Q: What does HSE06 ΔSCF on r2SCAN+rVV10 geometries give for a Ti atom (in C6H18N3O3Ti; bonded to 3 N, and to O of the surface) of the adsorbed product of the step O-Ti(NMe2)3* + O3 → O-Ti(NMe2)2(NMeCH2-OOOH)* (earlier: Ti(NMe2)4 binds at O-H and loses NMe2 as HNMe2) on hydroxylated anatase TiO2(001), with 4.7 terminal OH per nm² (coverage 0.78 per nm²) (remark: not checked against measurements; the real surface's full reconstruction is left out; the product may have lower forms; less sure for a transition metal in a compound)?
A: The core-level Ti 2p3/2 binding-energy shift (relative to Ti bonded to 4 N in gaseous Ti(NMe2)4) is 0.87 eV.

Q: What does r2SCAN+rVV10//rev-vdW-DF2 give for the surface step Ru(p-cymene)(1,3-chd)* → Ru(cyclo[C(CH(CH2)(CH3))CHCHC(CH3)CHCH])(1,3-chd)* + H* on CO-precovered Ru(10-15) (5.9 CO nm⁻²) (1.69 nm² cell, chd: 1,3-cyclohexadiene, cymene: p-cymene) (remark: the same calculation in rev-vdW-DF2 missed its lab check on clean surfaces' barriers; any barrier to entering the layer is left out)?
A: The energy of the transition state relative to the gas-phase reactant is -4.52 eV.

Task: estimate the r2SCAN molecular dynamics result for the recoil ejection of TiCl from the surface of Cl-modified TiN(100) (8.4 Cl nm⁻² added to the bare surface) (kick along the outward normal to the group TiCl as a whole, which has 5 Ti-N bonds to the surface and whose Ti lies 2.21 Å below the highest atom, 0.71 nm² cell at 0 K, one trajectory after a recoil of 10.87 eV).
Answer: kinetic energy of the TiCl along the normal (at 10.25 fs) 10.16 eV, kinetic energy of the TiCl along the normal (at 21.51 fs) 8.66 eV, kinetic energy of the TiCl along the normal (at 33.32 fs) 7.07 eV, kinetic energy of the TiCl along the normal (at 46.19 fs) 6.08 eV, kinetic energy of the TiCl along the normal (at 60.48 fs) 5.67 eV and kinetic energy of the TiCl along the normal (at 74.55 fs) 5.38 eV

Task: estimate the optB86b-vdW on r2SCAN geometries result for niobium impurity atoms dissolved in Al2 Au1 (space group Fm-3m, no. 225) (rich limits set by the pure elements or spontaneous vacancies, ignoring other compounds) (remark: the same calculation in r2SCAN missed its lab check).
Answer: equilibrium activation energy of diffusion by Al vacancies, from its most stable site (Au-rich) 1.98 eV and equilibrium activation energy of diffusion by Al vacancies, from its most stable site (Al-rich) 2.64 eV

Task: estimate the harmonic transition-state theory on r2SCAN+rVV10//rev-vdW-DF2 result for the formation of AlI2* and I* from AlI3* on the Al/Ir-terminated IrAl(110) slab with PF3 preadsorbed at a surface density of 2.9 nm⁻² (1.02 nm² cell) (remark: the same calculation in rev-vdW-DF2 missed its lab check on clean surfaces' barriers; the saddle has no imaginary mode on a rigid slab; the layer rearranges into a higher form than its reference, and a lower one may exist; may be too fast, as any rise to the separated fragments isn't counted).
Answer: log10 of the reaction probability per collision from the gas (300 °C, if the layer doesn't block it) 0.0

Q: What does rev-vdW-DF2 give for a BP–MoSSe bilayer in AbA Ca stacking, with BP on the S face of MoSSe (Se-Mo-S from the bottom) (sites lettered from the bottom, anions in capitals, strained to a common lattice) (remark: not checked against measurements)?
A: The valence band maximum relative to the vacuum above is -5.355 eV and the conduction band minimum relative to the vacuum above is -4.382 eV.

Q: What does DD-RSH-CAM give for Ta on Mg's site in MgAl2O4 spinel (space group Fd-3m)?
A: The highest stable charge is 3 e and the lowest stable charge is -2 e.

Task: estimate the HSE06 on r2SCAN geometries result for an O atom (bonded to 4 Zn at 1.93 to 2.28 Å) in In-Zn-O in the amorphous phase (In:Zn at. ratio 1:5) (defect-free, quenched sample 4) (remark: such values missed their lab check; a learned potential made the glass).
Answer: quadrupole coupling C_Q of ¹⁷O 0.93 MHz

Task: estimate the RPBE ΔSCF on r2SCAN+rVV10 geometries result for a surface Mo atom (bonded to 10 Mo, and to Si of the adsorbate; level with the adsorbate-free surface's top heavy atom) beside reacted SiMeCl3 (split into CH3Si (on Mo) and 3 × Cl (on Mo)) on bare Mo(110) surface (coverage 0.89 per nm²) (remark: its lab check passed, but had no case like this; other products may be lower).
Answer: core-level Mo 3d5/2 binding energy (from the Fermi level, calibrated to one measured line) 227.60 eV and core-level Mo 3d5/2 binding-energy shift (relative to the substrate's own line) -0.29 eV

Task: estimate the optB86b-vdW on r2SCAN geometries result for vacancy-mediated migration of In in Hf1 N1 (space group Fm-3m, no. 225) (on N's site, paired with a vacancy of N) (remark: not checked against measurements; activation energies built on it missed their lab check).
Answer: migration barrier (in all three dimensions) 3.23 eV and top of the highest hop in which the guest moves (above the lowest guest-vacancy pair) 2.69 eV

Task: estimate the GGA-PBEsol result for a 3-atom Re cluster on bare TiC(100) (unreacted with the surface) (remark: the same calculation in r2SCAN+rVV10 missed its lab check).
Answer: energy of the heaped or upright form less the flat-lying form 2.39 eV

Task: estimate the PBEsol on HSE06 geometries result for the H interstitial complexed with a Ta-for-Hf substitution in ferroelectric orthorhombic HfO2 (charge -3, spin 1/2, about C1 symmetry, nucleus: O with 3 Hf at 2.04 to 2.61 Å and 1 Ta at 2.11 Å, 2.11 Å from the atom with the most spin) (remark: the electron may be partly the host's own; the sign means little, as η is near 1).
Answer: quadrupole coupling eQVzz/h of ¹⁷O 1.45 MHz

Q: What does GGA-PBEsol give for the band of the bend of OH bonded to Si (mixed with the Si-O stretch of OH bonded to Si; motion of the slab's own bonds; 2 modes per cell) at the reacting site before the step O-H* + HfI4 → O-HfI3* + HI on α-cristobalite SiO2(101) surface with 4.9 single silanol groups per nm² (1.6 nm² cell) (remark: such values missed their lab check in r2SCAN+rVV10)?
A: The harmonic wavenumber (intensity-weighted mean) is 992 cm-1.

Task: estimate the HSE result for La on Al's site next to Zr on Al's site in alpha-Al2O3 (space group R-3c) (charge -1, spin 1, about C1 symmetry, nucleus: O with 3 Al at 1.82 to 2.02 Å and 1 La at 2.42 Å, 3.35 Å from the atom with the most spin).
Answer: principal ¹⁷O hyperfine value (smallest in size) -4.36 MHz, principal ¹⁷O hyperfine value (middle in size) -4.65 MHz, principal ¹⁷O hyperfine value (largest in size) -9.06 MHz and core-polarization part of the isotropic ¹⁷O hyperfine coupling 0.94 MHz

Q: What does rev-vdW-DF2 give for the reaction 11/5 Ti5Si3(s) + SiH2I2(g) → 19/10 Ti5Si4(s) + TiH2(s) + 1/2 TiI4(g) (remark: this method missed its lab check, putting depositions too far uphill)?
A: The electronic reaction energy is -2.71 eV, the reaction free energy with each gas at 1 bar (200 °C) is -2.10 eV, the reaction free energy with each gas at 1 bar (300 °C) is -1.98 eV and the reaction free energy with each gas at 1 bar (400 °C) is -1.86 eV.

Q: What does r2SCAN+rVV10 give for a lone Al atom adsorbed on Au(111) with both in-plane lattice constants expanded by 1.5%?
A: The energy in the hcp hollow less that in the fcc hollow is -0.002 eV.